compound, system, functional, remark, result
Ge segregant at the coincidence interface between Rh(111) and β-Si3N4(0001), "interfacial solute density of one atom per 1.56 nm², 25:3 surface cells in coincidence at 30°, Si3N4 side strained by 2% and 2%", DFT (PBEsol), "not checked against measurements; an idealized interface, with no sites tried inside the Si3N4", segregation energy from a substitutional site in bulk Rh (negative if bound) (most stable site) -0.92 eV
Sn at the coincidence interface of Rh(111) with N-terminated TiN(111), "one solute atom per 1.00 nm², matched at 16:13 surface cells, rotated by 13.9°, TiN strained by -0.4% and -0.4%", RPBE, "not checked against measurements; an idealized interface, with no sites tried inside the TiN", segregation energy from a substitutional site in bulk Rh (negative if bound) (most stable site) -0.20 eV
silver at the Σ3 (112)[1-10] symmetric tilt grain boundary in fcc rhodium, "Rh substitutional site, 3.6 Å off the boundary plane, 1 solute/0.71 nm²", DFT (r2SCAN), this method missed its lab check, segregation energy from a substitutional site in bulk Rh (negative if bound) -0.12 eV
Nb segregant at the Al-terminated Rh(111)/α-Al2O3(0001) coincidence interface, "interfacial solute density of one atom per 0.75 nm², 3:1 surface cells in coincidence at 30°, Al2O3 side strained by -2.2% and -2.2%", DFT (r2SCAN), "not checked against measurements; an idealized interface, with no sites tried inside the Al2O3; the cell's two interfaces act on each other across the thin layer; a lower structure may exist; the host has moments that may be an artifact", segregation energy from a substitutional site in bulk Rh (negative if bound) (most stable site) -0.33 eV
Mg impurity at the coincidence-matched Rh(111)/Ta(110) (bcc) heterointerface, "substituting on the most compressed Rh site, solute coverage 1 atom/0.75 nm², coincidence of 6:5 surface cells, twist angle 19.5°, in-plane strain in Ta of -0.4% and -2.4%", DFT (r2SCAN), "not checked against measurements; an idealized interface, with no sites tried inside the Ta", segregation energy from a substitutional site in bulk Rh (negative if bound) 0.03 eV